With AFQMC on cohesion (against r2SCAN), we obtain for PbSb2O6-type CaSb2O6 (space group P-31m) an AFQMC correction to the cohesive energy of -0.06 eV per atom.
Calculations on Li2CaBeN2 (space group R-3m, no. 166) with AFQMC on cohesion (against r2SCAN) yield an AFQMC correction to the cohesive energy of -0.07 eV per atom.
With AFQMC on cohesion (against r2SCAN), we obtain for Li4SiSe4 (space group I-42m) an AFQMC correction to the cohesive energy of 0.10 eV per atom.
With AFQMC on cohesion (against r2SCAN), we obtain for CaBe2As2 (space group P-3m1, no. 164) an AFQMC correction to the cohesive energy of -0.14 eV per atom.
With AFQMC on cohesion (against r2SCAN+rVV10), we obtain for AgCuCl2 (space group R3m, no. 160) an AFQMC correction to the cohesive energy of -0.16 eV per atom.
Calculations on CsCl-type thallium bromide with AFQMC on cohesion (against r2SCAN) yield an AFQMC correction to the cohesive energy of 0.15 eV per atom.
Calculations on aluminum antimonide (AlSb) with AFQMC on cohesion (against r2SCAN) yield an AFQMC correction to the cohesive energy of 0.14 eV per atom.
Calculations on aluminum metaborate (AlB3O6) (space group C2, no. 5) with AFQMC on cohesion (against r2SCAN) yield an AFQMC correction to the cohesive energy of -0.07 eV per atom.
With AFQMC on cohesion (against r2SCAN), we obtain for Be4SiN4 (space group Pmm2) an AFQMC correction to the cohesive energy of -0.07 eV per atom.
Calculations on SrCa2N2 (space group P-3m1, no. 164) with AFQMC on cohesion (against r2SCAN) yield an AFQMC correction to the cohesive energy of -0.23 eV per atom.
Calculations on matlockite (PbClF) (space group P4/nmm) with AFQMC on cohesion (against r2SCAN) yield an AFQMC correction to the cohesive energy of 0.13 eV per atom.
Calculations on NaAgF4 (space group C2/m, no. 12) with AFQMC on cohesion (against r2SCAN) yield an AFQMC correction to the cohesive energy of -0.18 eV per atom.